Computed values

rhombohedral ordered Mg₀.₈Zn₀.₂Se in R-3m was studied in PET-MAD-S 1.6 (machine-learned potential), where its ΔEf equals -1.27 eV atom⁻¹.
monoclinic CsIBr in C2/m (C2/m atomic arrangement with 100% mixed pairs) was studied in MACE-MPA-0 (machine-learned potential), where its ΔEf equals -1.35 eV atom⁻¹.
Within LDA, monoclinic Si₂H₇NS in Cc (remark: doubtful: it includes the strain energy of another functional's geometry) is found to have a ΔEf of -0.33 eV atom⁻¹.
monoclinic RuTeCl in C2/m was studied in r²SCAN+rVV10, where its ΔEf equals -0.37 eV atom⁻¹.
Within r2SCAN, rhombohedral Mg₃Pb₄S₇ in R-3m is found to have a ΔEf of -1.03 eV atom⁻¹.
tetragonal Hf₄Pd₅In in P4/mmm was studied in AM05 (remark: doubtful: it includes the strain energy of another functional's geometry), where its ΔEf equals -0.63 eV atom⁻¹.
Within vdW-DF3-opt1, rhombohedral In₆AlSb₇ in R3 is found to have a ΔEf of -0.09 eV atom⁻¹.
Within PET-OMAD-S+D3(BJ) (machine-learned potential), Mg2Al2Se3Te2 in P-3m1 is found to have a ΔEf of -0.82 eV atom⁻¹.
Within HSE06, hexagonal BaAu₃Cu₂ in P6/mmm is found to have a ΔEf of -0.33 eV atom⁻¹.
orthorhombic SrSnSe₂ in Pmc2₁ was studied in r2SCAN, where its ΔEf equals -1.40 eV atom⁻¹.
Ruddlesden–Popper Sr₃Ti₂O₇ in I4/mmm was studied in MACE-MPA-0 (machine-learned potential), where its ΔEf equals -3.24 eV atom⁻¹.
orthorhombic PbCdSnSe₃ in Imm2 was studied in PET-OMat-S (machine-learned potential), where its ΔEf equals -0.49 eV atom⁻¹.